First-principles data

MACE-MPA-0 (machine-learned potential) predicts that Cr₁₆V₃Ti₅ (P4̄3m) has a formation energy of -0.06 eV/atom. MACE-MPA-0+D3(BJ) (machine-learned potential) gives a neutral vacancy on the antimony sublattice (VSb) (site 3 of 3) in Ga₈PAs₄Sb₃ (Cm) (32-atom supercell, elemental reference states) a formation energy of 2.08 eV. MS0 gives GaTi₃CN (P3̄m1) a density of states within about 0.4 eV of the Fermi level of 0.387 states/eV per atom. r2SCAN+D3(BJ)-ATM gives the (112̄0) facet of ordered Sc₀.₅In₀.₅N (P3m1) (film thickness 3.6 Å) an ionization energy of 4.65 eV. r2SCAN+D3(BJ) gives a neutral Se vacancy (site 2 of 9) in Ta2Sn3SSe9 (P3m1) (45-atom cell) a density of states within about 0.4 eV of the Fermi level of 0.269 states/eV per atom. GGA-PBEsol gives Lu substituting for Sc in Sc2PtPd (P4/mmm) (1 in 16) a density of states within about 0.4 eV of the Fermi level of 0.660 states/eV per atom. GGA-PBEsol gives a film with its surfaces parallel to the (101̄0) planes of W₆Ta (film thickness ~10 Å, {541}-oriented with respect to the parent cubic axes, Nb in place of the outermost W) a work function of 4.32 eV. HSE06+BSE gives MgCa₃F₈ (Immm) (remark: doubtful: differences from other cells or methods may come from unequal k-meshes, smearings or other settings) a binding energy of the lowest direct exciton of 1.617 eV and an energy of the lowest bright exciton of 7.512 eV. r2SCAN+rVV10 predicts that Ag substituting for Ga in FeCo2Ga (Fm-3m) (1 in 8) has a substitution energy of 2.61 eV. HSE06 hybrid DFT gives the (112̄0) facet of Ca₄N₂BrI (R3̄m) (film thickness 7.4 Å) a surface energy of 0.67 J/m2. HSE06 hybrid DFT gives the (001) facet of MoTiSi₄ (C2/m) (film thickness 21.2 Å) (remark: doubtful: it includes the strain energy of another functional's geometry) a surface energy of 1.38 J/m2. LDA+U gives BaEu3H4Cl4 (I4mm) a net magnetic moment of 1.75 μB/atom. PET-OMat-S (machine-learned potential) gives a neutral P-on-Al antisite (site 2 of 2) in In3GaAl2P6 (Cm) (36-atom cell, from the pure elements) a formation energy of 2.81 eV. PET-OMAD-S (machine-learned potential) gives a neutral vacancy on the scandium sublattice (VSc) (site 1 of 2) in Sc₃AsTe₂ (C2/c) (36-atom supercell, elemental reference states) a formation energy of 1.63 eV. PBEsol+DMFT gives the (111) facet of In₂Ni₆N (Fm3̄m) (film thickness 4.3 Å) a largest lasting moment of a d shell in the paramagnet of 0.209 μB, a largest instantaneous moment of a d shell of 1.051 μB and a mass enhancement of the quasiparticles of 1.875. GGA-PBEsol gives HfPtAl (P-62m) a volume of 17.2 Å³/atom.